Computed values

With SCAN, we obtain for RbAlPH [No. 186] (ε_biax = +3% in the (0001) plane, all other strains zero) a calculated band gap of 2.4 eV. Calculations on CeOsSi3 [No. 107] with PBEsol yield a calculated band gap of 0.0 eV. Calculations on Zr2S2SeTe [No. 156] with BEEF-vdW yield a calculated band gap of 0.0 eV. With PBEsol, we obtain for CoAs2 [P21/c] (remark: doubtful: the gap is so narrow that the bands may be crossed or inverted) a calculated band gap of 0.1 eV. In experiments on CoAs2 (P21/c), the band gap is 0.35 eV (thermal gap, approximate).